Computed values

the aqueous cleavage of the Si-O bond of Si(OH)2F-OSiH3 (a cluster model of SiO2) by NH2O⁻ (3 further explicit waters, etchant at 1 mol/L, associative path) was studied in ωB97M-V/C-PCM//B3LYP-D4 (remark: this method missed its lab check), where its Gibbs free energy of association of the separated reactants into the reactant complex at 25 °C equals -50.4 kJ/mol, its Gibbs free energy change at 25 °C from the separated reactants to transition state 1 (Si-O bond-forming step) equals -8.7 kJ/mol, its G_rel of the intermediate (adduct, 25 °C, separated reactants as reference) equals -39.7 kJ/mol, its Gibbs free energy change ΔG on going from the separated reactants to the second TS (Si–O scission) at 25 °C equals 12.5 kJ/mol and its ΔGPC relative to isolated reactants (T = 25 °C) equals -26.1 kJ/mol.
Within DD-RSH-CAM, Y_Hf in triclinic ordered Hf0.5Zr0.5O2 [P-1, triclinic] (alloy with an ordered atomic arrangement) (remark: this method missed its lab check) is found to have a transition level ε(+1/-1) measured from the VBM of 1.55 eV and a transition level ε(+1/-1) measured down from the CBM of 4.97 eV.
A Ti atom (in Cl2Ti; bonded to 2 Cl, and to 4 W of the surface) of reacted TiCl4 (split into Cl2Ti (on W) and 2 × Cl (on W)) on bare W(110) (coverage 0.88 per nm²) was studied in PBEsol ΔSCF on r2SCAN+rVV10 geometries (remark: its lab check passed, but had no case like this; its calibration, in a metal, may not carry over; other products may be lower; less sure for a transition metal in a compound), where its Ti 2p3/2 binding energy (referenced to the Fermi level, calibrated to one measured line) equals 454.12 eV.
An unsupported (111) film with a thickness of 1.24 nm, made of cubic NiSi2 [Fm-3m, cubic] (slab of 12 atomic layers cleaved to leave Si 0.78 Å above the underlying Ni plane on each face, upper face carrying an ordered array of 8 Cl adatoms per nm²) was studied in r²SCAN, where its geometry-optimised interlayer separation (layers 1 and 2 from the top) equals 0.889 angstrom, its geometry-optimised interlayer separation (layers 2 and 3 from the top) equals 0.524 angstrom and its geometry-optimised interlayer separation (layers 3 and 4 from the top) equals 1.696 angstrom.
Within HSE06 ΔSCF, the mean line of the regular Ga atoms inside the amorphous InGaZn4O7 in a stack of a-HfO2 on a-InGaZn4O7 (remark: one small model of the interface) is found to have a Ga 2p binding energy relative to gas-phase GaCl3 (solid referenced to the valence band maximum of amorphous InGaZn4O7, gas to the vacuum level) of -11.08 eV.
Within PBE0-D3(BJ), the gas-phase reaction Al(acac)(CH3)2 → Al(CH3C(O)CHC(CH2)O)(CH3) + CH4 (acac: acetylacetonate) (remark: the same calculation in ωB97M-V missed its lab check on main-group barriers) is found to have an enthalpy of activation at 298 K for a single step of 211.1 kJ/mol and a S(TS) − S(reactants) at 298 K and 1 bar, single step of -23 J/(mol K).
BaZrO3 with the perovskite structure ((110) film at +2% biaxial strain, space group Ibam, pseudocubic axes a ≤ b) was studied in LDA (remark: the same calculation in PBEsol on the r2SCAN+rVV10 structure missed its lab check), where its optical relative permittivity parallel to a equals 4.92, its clamped-ion permittivity along the b axis equals 4.92 and its electronic (ion-clamped) permittivity along c equals 4.96.
rutile TiO2 with 1 Zr for Ti in 8 formula units ((101) film clamped to the lattice of MoO2, space group P1) was studied in r2SCAN+rVV10 (remark: not checked against measurements; for one orientation of the dopants), where its effective CN of Zr atoms equals 6, its largest deviation of Zr from its ideal lattice site equals 0.03 angstrom and its largest deviation of O from its ideal lattice site equals 0.15 angstrom.